Simulation summary

Cu-doped Σ13 (431)[-111] symmetric tilt grain boundary of bcc Mo, substituting for Mo, 0.99 solute atoms per nm² by r2SCAN + Landauer transport (remark: this method missed its lab check on pure metals' clean boundaries; may not be converged) => additional specific resistance due to the solute 0.056 fΩ m², resistance-area product 0.867 fΩ m², mean electron reflection probability 50.7 %, Landauer conductance per unit cross-sectional area 0.5845 ×10¹⁵ S/m²
H at the (10-12)[1-210] symmetric tilt grain boundary in hcp Ru, interstitial, 2.92 solute atoms per nm² by LAK + Landauer transport (remark: the same calculation in r2SCAN missed its lab check on pure metals' clean boundaries) => additional specific resistance due to the solute 0 fΩ m², resistance-area product 0.549 fΩ m², mean electron reflection probability 48.9 %, Landauer conductance per unit cross-sectional area 0.8906 ×10¹⁵ S/m²